FeCoPt [P-6m2, no. 187] / PBEsol+DMFT / maximum PM-phase persistent d-shell moment 2.495 Bohr magnetons / maximum equal-time d-shell moment 2.757 Bohr magnetons
Mn2Fe2Co [Fmmm], (010) surface, 3.9 Å film / PBEsol+DMFT / maximum PM-phase persistent d-shell moment 2.042 Bohr magnetons / maximum equal-time d-shell moment 2.496 Bohr magnetons
CrPt6Au [P4/mmm, no. 123] / PBEsol+DMFT / maximum PM-phase persistent d-shell moment 3.323 Bohr magnetons / maximum equal-time d-shell moment 3.609 Bohr magnetons
BaPdI4O12 [P1] / PBEsol+DMFT / maximum PM-phase persistent d-shell moment 0.037 Bohr magnetons / maximum equal-time d-shell moment 0.786 Bohr magnetons
CsCl-type RhIn / PBEsol+DMFT / maximum PM-phase persistent d-shell moment 0.083 Bohr magnetons / maximum equal-time d-shell moment 1.143 Bohr magnetons / ratio of the quasiparticle effective mass to the band mass 1.137
ScNiF5 [C2/c], neutral F vacancy (3-fold site), 28-atom cell / PBEsol+DMFT (remark: not the ground state) / maximum PM-phase persistent d-shell moment 1.931 Bohr magnetons / maximum equal-time d-shell moment 1.949 Bohr magnetons
ZnCuMo2O8 [P-1] / PBEsol+DMFT / maximum PM-phase persistent d-shell moment 0.810 Bohr magnetons / maximum equal-time d-shell moment 0.931 Bohr magnetons
hexagonal Mn3Ge [P6_3/mmc, no. 194] / PBEsol+DMFT / maximum PM-phase persistent d-shell moment 3.062 Bohr magnetons / maximum equal-time d-shell moment 3.354 Bohr magnetons